DFT results

* Pd₂Sn₃(0001) slab in P6₃/mmc, 6.5 Å slab: DFT-PBEsol near-Fermi-level density of states (DOS, window half-width ≈ 0.2 eV) 0.510 states/eV per atom
* Cd4HgS4Se in Imm2, (010) surface, 8.3 Å film: HISS (remark: doubtful: it includes the strain energy of another functional's geometry) γ_surf 0.37 J m⁻²
* MgBrAt in C2/m, nanosheet, number of layers: 1: DFT (LDA) average electron effective mass 0.25 m0
* Cs₂Pt₃Te₄(110) slab in Fmmm, 9.0 Å slab: DFT-r2SCAN γ_surf 0.71 J m⁻²
* TaW₂S₄Se₂ in Cm, nanosheet, number of layers: 1: DFT (LDA) (remark: doubtful) E_vac − EF 5.69 eV
* Ag₄Al₅(100) slab in I4/mmm, 17.1 Å slab: MGGAC E_vac − EF 4.42 eV
* NbIrIn(10-10) slab in P-62m, 20.0 Å slab: DFT-r2SCAN γ_surf 2.05 J m⁻²
* Fr₂Na₃Br₅(010) slab in C2/m, 9.3 Å slab: DFT-r2SCAN E_vac − E_VBM 6.10 eV
* fergusonite YNbO₄, Gd substituting for Nb, 1 of 4 replaced: DFT-r2SCAN total spin magnetic moment of the cell 5.001 Bohr magnetons, max. atomic spin moment ms 6.707 Bohr magnetons
* ScZrN₂ in P4/mmm, Sb substituting for Sc, 1 of 8 replaced: r2SCAN+SOC ΔE_sub 7.81 eV
* C15 NbCr2 in Fd-3m, V substituting for Cr, 1 in 16: DFT-r2SCAN length of lattice vector a 6.927 Å, average distance from the dopant site to its 6 nearest neighbors 2.477 Å, change in cell volume per atom 0.575 %
* NbPd₂(110) slab in I4/mmm, 4.7 Å slab: LDA (VWN) near-Fermi-level density of states (DOS, window half-width ≈ 0.2 eV) 0.951 states/eV per atom
* LiH3NI in P21, neutral Ar interstitial, 48-atom cell: HSE06+D3(BJ) calculated width of the largest electronic gap close to EF 5.113 eV, calculated E_gap (HOMO-LUMO) 5.113 eV
* Cd₃Zn₂SeTe₄ in F222, P substituting for Te (next to 2 Cd and 2 Zn), 1 of 12 replaced: DFT-HSE06 (remark: doubtful: it includes the strain energy of another functional's geometry) ΔE_sub 1.92 eV
* K2AuI5 in C2/m: DFT-HSE06 E_f -0.92 eV/atom
* Sr₂PtNiO₆(11-20) slab in R-3, 11.1 Å slab: HSEsol calculated lowest direct band-gap energy E_dir 0.771 eV